DFT (r2SCAN) predicts that triclinic Al2 Mo2 V5 [P-1] has a resistivity × MFP, worst axis of 23.9 ×10⁻¹⁶ Ω m².
r2SCAN shifted to the HSE06 gap predicts that trigonal H8 Ir1 La1 Na2 [P-3m1] has an ordinary refractive index at 589 nm of 2.29 and a c-axis refractive index at 589 nm of 2.35.
r2SCAN+U gives FeP2O7 [C2/m] an average Bader volume per Fe atom of 7.6 Å³, an average Bader volume per P atom of 2.8 Å³ and an average Bader volume per O atom of 15.5 Å³.
r2SCAN+rVV10 predicts that tetragonal Cu1 Fr5 O2 Po1 [P4/mmm] has a formation energy relative to the convex hull of 0.0 meV atom⁻¹, a crystallographic density Dx of 6.63 g/cm3 and a SOC-corrected formation energy of -1.104 eV/atom.
DFT (r2SCAN) gives Ni3PtGa3Al [R3] an ωp of 3.06 eV, a √⟨v_F²⟩ of 4.12 ×10⁵ m/s, an interconnect figure of merit ρλ of 22.3 ×10⁻¹⁶ Ω m², a smallest principal plasma frequency of 3.02 eV, a largest intraband plasma frequency of 3.08 eV and a resistivity–mean free path product along the best axis of 22.1 ×10⁻¹⁶ Ω m².
r2SCAN+rVV10 gives Tl2SnS3 [C2/m] a CBM effective mass of 0.38 m_0.
DFT (r2SCAN) gives stage-1 rubidium graphite a resistivity × MFP, worst axis of 174 ×10⁻¹⁶ Ω m².
DFT (r2SCAN) predicts that tetragonal As2 Ni4 Sb1 Sr1 [P4/mmm] has an ωp of 4.44 eV, a √⟨v_F²⟩ of 4.38 ×10⁵ m/s, an interconnect figure of merit ρλ of 11.3 ×10⁻¹⁶ Ω m², a smallest principal plasma frequency of 2.64 eV, a largest intraband plasma frequency of 5.11 eV and a resistivity–mean free path product along the best axis of 8.52 ×10⁻¹⁶ Ω m².
r2SCAN+rVV10 shifted to the HSE06 gap predicts that triclinic C14H8Cl2 [P-1] has a long-wavelength refractive index of 2.06, a high-frequency dielectric constant ε∞ of 4.24, a refractive index n (λ = 589 nm) of 2.30, a Δn (long-wavelength limit) of 0.712, an optical anisotropy Δn (589 nm) of 0.860 and an E_onset (direct absorption, α = 1/μm) of 2.35 eV.
r2SCAN+U gives tetragonal Co1 F6 In1 Li1 [P42nm] a cell volume per atom of 12.0 A^3/atom.
DFT (r2SCAN) gives monoclinic Br2 Cu3 F6 Tc1 [C2/m] a μ_0M_s of 0.11 T and a P(EF) of 100 %.
DFT (r2SCAN) gives tetragonal Al1 Sb3 Ti2 [P-4m2] a computed Eg (with SOC) of 0.00 eV.
DFT (r2SCAN) predicts that orthorhombic C1 Ru2 Sc1 Si1 [Cmcm] has a Sc 3d partial density of states at the Fermi level per eV per Sc atom of 0.53, a Ru 4d partial density of states at the Fermi level per eV per Ru atom of 0.71, a Si 3p partial density of states at the Fermi level per eV per Si atom of 0.19 and a C 2p partial density of states at the Fermi level per eV per C atom of 0.16.
DFT (r2SCAN) gives FePS [Pmn21] a magnitude of the S quadrupole coupling constant of 13.2 MHz and a position of the highest-frequency peak in the sulfur NQR spectrum of 6.60 MHz.
DFT (r2SCAN) gives monoclinic Ga1 Pd2 Pt8 [C2/m] a lightness (L*) of 88, an a* of -1, a b* of 4 and a chroma C* of 4.
DFT (r2SCAN) gives tetragonal Au1 Ni1 Zr4 [P4/mcc] an electric field gradient Vzz at Zr of 6.18 ×10²¹ V/m², an EFG asymmetry parameter η at the Zr site of 0.70, a magnitude of the Zr quadrupole coupling constant of 26.3 MHz, a position of the highest-frequency peak in the zirconium NQR spectrum of 7.31 MHz, an electric field gradient Vzz at Ni of 2.18 ×10²¹ V/m² and an EFG asymmetry parameter η at the Ni site of 0.00.
DFT (r2SCAN) gives monoclinic Si4 Ta2 V3 [P21/c] a computed energy gap of 0.00 eV.
DFT (r2SCAN) gives rhombohedral Fe3 Ge1 Sn1 [R-3m] a real dielectric function ε1(633 nm) of -3.6 and an ε″(633 nm) of 21.
r2SCAN+U predicts that Y4MgV3O12 [P-1] has a bulk modulus B0 of 185 GPa.
DFT (r2SCAN) predicts that Ni2RhSb [P4/mmm] has an electric field gradient Vzz at Sb of 3.99 ×10²¹ V/m², an EFG asymmetry parameter η at the Sb site of 0.00, a magnitude of the Sb quadrupole coupling constant of 52.4 MHz and a position of the highest-frequency peak in the antimony NQR spectrum of 15.7 MHz.
DFT (r2SCAN) gives monoclinic Ag3 F1 S1 [P21/c] an average QTAIM charge of Ag of 0.48 e, an average QTAIM charge of S of -0.66 e and an average QTAIM charge of F of -0.77 e.
DFT (r2SCAN) predicts that rhombohedral B2 Ca3 Ni6 Ru1 [R-3m] has a DOS(EF) of 0.73 per eV per atom.
r2SCAN+U predicts that orthorhombic As1 Mn1 O5 Zn1 [Pnma] has an average Bader volume per Zn atom of 11.7 Å³, an average Bader volume per Mn atom of 8.0 Å³, an average Bader volume per As atom of 7.7 Å³ and an average Bader volume per O atom of 14.8 Å³.
DFT (r2SCAN) predicts that monoclinic Au2 In1 Pd2 [C2/m] has a number of electrons in occupied 5p states per In atom of 2.2 and an occupied In 5p band centre relative to EF of -4.02 eV.
DFT (r2SCAN) gives rhombohedral N1 P3 Se4 Y8 [R-3m] an avg. Im ε_inter for λ from 800 to 2500 nm of 9.3.
DFT (r2SCAN) predicts that orthorhombic La2 Mg4 Pt1 Rh1 [Amm2] has an average QTAIM charge of La of 1.19 e, an average QTAIM charge of Mg of 1.02 e, an average QTAIM charge of Rh of -3.28 e and an average QTAIM charge of Pt of -3.21 e.
DFT (r2SCAN) gives tetragonal Ba2 Cu1 Pd3 Sb4 [P-4m2] a closest Cu–Sb contact distance of 2.72 Å, a closest Pd–Sb contact distance of 2.72 Å and a closest Ba–Pd contact distance of 3.54 Å.
DFT (r2SCAN) gives tetragonal Ba1 In5 Pt1 [P4/mmm] a closest Pt–In contact distance of 2.84 Å and a closest Ba–In contact distance of 3.43 Å.
r2SCAN+rVV10 gives rhombohedral CsCmPo2 [R-3m] a m* of holes parallel to the (001) plane of 0.41 m_0 and a m*h,∥c of 2.8 m_0.
DFT (r2SCAN) gives hexagonal Co1 Pt3 [P-6m2] an imaginary dielectric function ε2 (interband only) at 0.5 eV of 80, an imaginary dielectric function ε2 (interband only) at 0.75 eV of 64, an imaginary dielectric function ε2 (interband only) at 1 eV of 43, an imaginary dielectric function ε2 (interband only) at 1.25 eV of 37, an imaginary dielectric function ε2 (interband only) at 1.5 eV of 34 and an imaginary dielectric function ε2 (interband only) at 2 eV of 21.
r2SCAN shifted to the HSE06 gap predicts that Dy3CuSnS7 [P63] (remark: 4f levels left out) has a computed energy difference ΔE (absorption onset minus band gap) of 0.23 eV, an E_onset (direct absorption, α = 10/μm) of 3.20 eV, an α at 589 nm (direct transitions only) of 0.00 per μm and an ideal solar cell efficiency η (thickness L = 0.5 μm, direct absorption) of 7.4 %.
DFT (r2SCAN) predicts that tetragonal Co2 Ga1 Zn1 [I4/mmm] has a magnetic moment of 0.00 μ_B/atom.